DFT results

Ti4C3 [C2/m]; r2SCAN meta-GGA; mass per unit volume: 4.68 g cm⁻³; signed distance to the hull of all other phases (positive above): 116 meV/atom; energy of cohesion: 6.77 eV atom⁻¹; density of states at the Fermi level: 0.37 per eV per atom
Cs₄FeMo₃O₁₂ [No. 9]; HSE06, on the structure from r2SCAN+U; ε∞: 2.91
Cd2SnSiAs4 [I-4]; DD-r2SCANH with spin-orbit coupling; theoretical VBM–CBM gap: 0.86 eV
Cd₄ZnSe₅ [No. 160]; r2SCAN meta-GGA; enthalpy of formation: -0.76 eV atom⁻¹
Li2Sr2Ge3 [Cmcm]; r2SCAN meta-GGA; ωp,mid/ωp,max (principal values): 0.76; solar absorptivity of a planar surface: 61 %; daylight transmittance at a film thickness of 10 nm: 44 %; plasmonic quality factor −ε1/ε2 at 633 nm: 0.00; reflectance R at λ = 633 nm: 29 %; polarization-dependent reflectance difference (633 nm): 15 points
Zr₆FeGa₂ [No. 189], double counting: fixed, kelvin: 600; r2SCAN+DMFT at 600 K with a fixed double counting, paramagnetic; theoretical paramagnetic-phase band gap from dynamical mean-field theory: 0.0 eV; m*/m_band (DMFT): 1.03
CoPbGe [No. 216], wavelength: 555, thickness: 200; PBEsol, for the best-conducting or the mean polarisation (remark: above a zero of ε1 at 2.14 eV that is too damped to count); lowest plasmon energy for the most conductive or the average polarisation: 14.63 eV
ZrTe [No. 187]; r2SCAN+rVV10; enthalpy of formation: -1.07 eV atom⁻¹
HfSb2 [P4/nmm]; vdW-DF-cx; mass per unit volume: 9.86 g cm⁻³; signed distance to the hull of all other phases (positive above): 70 meV/atom; density of states at the Fermi level: 0.40 per eV per atom
NiTeO₄ [No. 14], temperature: 750; Boltzmann equation in r2SCAN; average phonon broadening relative to mode frequency at 750 K from the BTE with the r2SCAN functional: 2.83 %; off-diagonal share of the lattice thermal conductivity at 750 K from r2SCAN Boltzmann transport: 6.56 %
Ti₄Ga₅ [No. 139]; r2SCAN with the coupling to phonons; r2SCAN electronic specific heat coefficient γ, including any spin-orbit correction: 22.86 mJ/(mol K²)
ZrSnO₄ (100) [No. 65]; r2SCAN meta-GGA; IP: 7.67 eV